First-principles data

HSE06 predicts that SrAu4Zn6 [P-6m2] has a density of states N(E) averaged over approximately E_F ± 0.4 eV of 0.325 states/eV per atom. r²SCAN predicts that Se substituting for Te in Sr2TeH2 [I4/mmm] (1 in 9) has an a of 4.149 Å, a lattice constant c of 13.01 Å, a mean dopant–neighbour distance over the 8 closest atoms of 3.452 Å and a per-atom volume change ΔV/V_0 of -1.108 %. r²SCAN predicts that Ru4Ag2CuNi5 [Cm] (remark: doubtful: it includes the strain energy of another functional's geometry) has a mixing enthalpy with respect to Amm2 Ru2AgCu3 and Amm2 Ru2AgNi3 of 2.011 meV/atom. PBEsol gives Cl substituting for S (3-fold site) in LaCr6S8 [R-3] (1 in 16) a ΔE_sub of 0.04 eV. rVV10 predicts that PtCu3Al4 [Im-3m] has a density of states N(E) averaged over approximately E_F ± 0.4 eV of 0.247 states/eV per atom. r²SCAN+SOC predicts that the orthorhombic Co1 La1 Sr1 (001) surface [Cmcm, No. 63] (film 3.9 angstroms in thickness) has a density of states N(E) averaged over approximately E_F ± 0.2 eV of 0.935 states/eV per atom. SevenNet-l3i5 (machine-learned potential) gives the (001) surface of RhCu [I41/amd] (11.1 Å film) an E_surf of 1.59 J m-2. PET-OMat-S+D3(BJ) (machine-learned potential) gives trigonal Hg1 Mg1 Te4 Zn2 [P3m1, No. 156] a bulk modulus K of 42 GPa. r²SCAN gives the tetragonal Co4 Ru1 Zr5 (101) surface [P4/mmm, No. 123] (film 9.3 angstroms in thickness) an average nearest-neighbor distance of 2.664 Å, a z_max − z_min of the slab's atomic positions of 8.529 Å and a shortest interatomic distance of 2.555 Å. PBEsol gives a (010) film of RuSnSe (about 9 Å thick (on the ordered crystal's own axes), with S for the outermost Se) an average nearest-neighbor distance of 2.408 Å, a distance between the outermost atomic planes of 7.854 Å and a distance from a substituted site to the nearest host atom in the film of 2.235 Å. PBEsol predicts that the (110) surface of BiTeS [C2/m] (12.3 Å film) has a workfunction of 4.36 eV. PBEsol+DMFT predicts that the monoclinic Al6 Co2 Ni3 Pt1 (100) surface [P2/m, No. 10] (film 6.1 angstroms in thickness) has a largest long-lived d-shell local moment in the paramagnetic state of 0.390 Bohr magnetons, a largest unscreened (instantaneous) d-shell local moment of 1.436 Bohr magnetons and a mass enhancement factor of 1.438. vdW-DF-C09 predicts that the (101) surface of Hf5SnSb2 [I4/mcm] (7.5 Å film) has a density of states N(E) averaged over approximately E_F ± 0.2 eV of 1.013 states/eV per atom. PBEsol predicts that orthorhombic Cu1 Ru6 Ta5 [Immm, No. 71] has a Debye characteristic temperature from elastic data of 314.8 K. LDA gives Te substituting for S (site 2 of 3) in a sheet of HfPt2S3Se3 (1 in 9) (remark: doubtful: it includes the strain energy of another functional's geometry) a ΔE_sub of 0.08 eV. r²SCAN gives the neutral H interstitial (H_i) in trigonal Cd1 Mg1 S6 Zn4 [P3m1, No. 156] (36-atom supercell, referenced to the pure elements) an energy of formation of 2.43 eV.